Simulation summary

Formula & System & Method & Remark & Initial-state O 1s binding-energy shift (relative to its element's mean in the defect-free film) [eV] & Initial-state O 1s binding-energy shift (relative to the same atom without the defect) [eV] \\
\hline
amorphous InGaZnO4 & O atom (bonded to 3 In and 1 Zn; 2.70 Å from the defect) at an O vacancy (charge +2; the missing O was bonded to 3 In and 1 Zn; nearest metals In at 2.2 Å, In at 2.4 Å, Zn at 2.5 Å, In at 2.5 Å and Zn at 3.1 Å) & DFT (r2SCAN) & not checked against measurements; a learned potential made the glass; without the cell's charged background, about 0.2 eV higher per unit of positive charge; with the core hole its sign may differ & 0.50 & 0.63 \\